Simulation summary

[PBEsol on HSE06 geometries] monoclinic ZrO2, Au_{Zr}, charge +2, spin 1/2, about C1 symmetry, nucleus: O with 3 Zr at 2.07 to 2.13 Å, 2.66 Å from the atom with the most spin: ¹⁷O isotropic hyperfine coupling constant = -6.54 MHz, electron–nuclear dipolar coupling constant T for ¹⁷O (A∥ = A_iso + 2T) = -16.8 MHz, atomic spin population (Voronoi partitioning) = 0.108 electrons
[rev-vdW-DF2//r2SCAN+rVV10] (01-12) InF3 surface, reaction In(acnac)2* + F* → In vacancy + InF(acnac)2(g) (acnac = 4-iminopent-2-en-2-olate) at a top In atom (originally bonded to 6 F), lateral cell area of 1.17 nm² (remark: not checked against measurements; a state may be metastable; crowded by its periodic images): desorption energy of the etching product = 3.74 eV